[r2SCAN] Al2CuCo2 (I4/mmm), (110)-oriented surface, t_film = 4.0 Å: electronic density of states near the Fermi level (within about 0.2 eV) = 0.540 states/eV per atom, spin polarization near the Fermi level = -33.91 %, maximum site-projected spin moment = 1.738 μB